First-principles data

r²SCAN gives the (010) surface of LaGe [Cmcm] (ending in La over 2 Ge) a work function of 2.0 eV. r²SCAN gives the CoIn2(11-1) surface [P-1] (terminated by In over Co) a work function of 4.2 eV. r²SCAN gives the V7Al45(100) surface [C2/m] (terminated by half a layer of Al over Al, V2Al2, 2 Al, 2 Al, 2 Al, Al, VAl, Al, 2 Al, 2 Al, 2 Al, V2Al2, Al, 2 Al and 2 Al) a work function of 4.3 eV. r²SCAN predicts that the Pd5InP(100) surface [P4/mmm] (terminated by Pd2In over Pd3P) has a work function of 4.2 eV. r²SCAN predicts that the Nb2Se(100) surface [C2/m] (terminated by Se over 2 Nb) has a work function of 3.9 eV. r²SCAN predicts that the YScZn2Sn2(10-10) surface [P63/mmc] (terminated by 0.5 Sc (out of YSc) over Zn (out of ZnSn), Sn (out of ZnSn), YSc0.5 (out of YSc) and ZnSn) has a work function of 3.5 eV. r²SCAN predicts that the Ru2O5(100) surface [C2/c] (terminated by half a layer of O over O and Ru) has a work function of 6.7 eV. r²SCAN gives the TiGeSi(001) surface [C2/c] (terminated by TiGeSi over TiGeSi) a work function of 3.8 eV. r²SCAN predicts that the TbCu4Ag(111) surface [F-43m] (terminated by 3 Cu over Ag) has a work function of 4.2 eV. r2SCAN+rVV10 predicts that the CuMnTe4(100) surface [P2/m] (terminated by Te over Te and CuMn) has a work function of 5.1 eV. r²SCAN gives the Cu2TiS4(011) surface [Imma] (terminated by half a layer of CuTi2 over 3 S) a work function of 5.8 eV. r²SCAN gives the V3Mo3Sb2(10-11) surface [R32] (terminated by VMoSb over Mo) a work function of 4.2 eV. r²SCAN gives the Mg2Ni3Si Laves phase(10-11) surface (terminated by Mg over Ni) a work function of 4.0 eV. r²SCAN gives the Zr5Sn2C3(0001) surface [R-3m] (terminated by Sn over Zr and C) a work function of 5.2 eV. r²SCAN predicts that the Pd8Al21(110) surface [I41/a] (terminated by Al over Pd, Al, 2 Al (out of 3 Al) and Pd) has a work function of 4.3 eV. r2SCAN+rVV10 gives the HgGeTe(10-10) surface [P3m1] (terminated by half a layer of Ge over Te) a work function of 4.7 eV.